Calculated properties

| crystal | space group | case | functional | remark | result |
|---|---|---|---|---|---|
| CuZnO2 | P4mm | - | rVV10 | - | DOS near E_F (about ±0.2 eV) 0.239 states/eV per atom; avg. Fermi velocity v_F 5.121 10⁵ m/s |
| Re3S4Se2 | - | 2D form, on the lattice of W3S4Se2 | PBE | - | DOS near E_F (about ±0.2 eV) 0.336 states/eV per atom |
| MoGeSi | I4mm | +4.5% uniaxial strain along [110] | rSCAN | doubtful | DOS near E_F (about ±0.2 eV) 0.092 states/eV per atom |
| ordered Hf0.75Zr0.25N | Cmmm | on the lattice of Hf3TiN4 | PBEsol | - | DOS near E_F (about ±0.2 eV) 0.301 states/eV per atom; modulus of rigidity (Hill average) 184.9 GPa; VRH-averaged elastic modulus E 470.6 GPa; polycrystalline Poisson's ratio ν (Hill average) 0.273; polycrystalline longitudinal sound velocity 6.758 km/s; transverse acoustic velocity v_T in polycrystalline form 3.779 km/s |
| AlB2-type hafnium diboride | - | +3% uniaxial strain along [0001], other dimensions held | WC | - | DOS near E_F (about ±0.2 eV) 0.094 states/eV per atom |
| PtCu2Al3 intermetallic | Fmm2 | at 4.5 GPa | PBEsol | - | DOS near E_F (about ±0.2 eV) 0.348 states/eV per atom |
| ordered Ta0.2Nb0.8N | P-6m2 | +1% biaxial strain in the (0001) plane | PW91 | - | DOS near E_F (about ±0.2 eV) 0.112 states/eV per atom |
| zirconium tantalum carbide ZrTaC2 | P4/mmm | - | PBE | - | DOS near E_F (about ±0.2 eV) 0.287 states/eV per atom; avg. Fermi velocity v_F 7.406 10⁵ m/s |
| L10 MnGa | - | +1.5% biaxial strain in the (001) plane, other dimensions held | LDA | - | DOS near E_F (about ±0.2 eV) 0.502 states/eV per atom; avg. Fermi velocity v_F 4.873 10⁵ m/s; spin polarisation near the Fermi level -30.41 %; largest atomic spin magnetic moment 2.725 μ_B |
| gold zinc phosphide AuZnP3 | C2/m | -3% uniaxial strain along [100] | PBE | - | DOS near E_F (about ±0.2 eV) 0.254 states/eV per atom |
| L12 Fe3Ni | - | -2.4% biaxial strain in the (111) plane | PBE | - | DOS near E_F (about ±0.2 eV) 1.431 states/eV per atom; spin polarisation near the Fermi level 27.66 %; largest atomic spin magnetic moment 1.666 μ_B |
| CoIrSi2 | P4/mmm | - | r²SCAN | - | DOS near E_F (about ±0.2 eV) 0.659 states/eV per atom; avg. Fermi velocity v_F 3.637 10⁵ m/s |
| Hf2CGe | Imm2 | - | LAK | - | DOS near E_F (about ±0.2 eV) 0.652 states/eV per atom; avg. Fermi velocity v_F 3.464 10⁵ m/s |
| ScCoTeSe | P3m1 | - | LDA | - | DOS near E_F (about ±0.2 eV) 0.782 states/eV per atom; avg. Fermi velocity v_F 2.956 10⁵ m/s |
| cubic Laves phase yttrium dialuminide | - | at 1 GPa | WC | - | DOS near E_F (about ±0.2 eV) 0.618 states/eV per atom |
| NiAs-type titanium monosulfide | - | +3% uniaxial strain along [11-20], other dimensions held | vdW-DF-C09 | - | DOS near E_F (about ±0.2 eV) 0.586 states/eV per atom; strain energy 8.278 meV per atom; longitudinal stress in uniaxial tension (+) or compression (−) 5.935 GPa |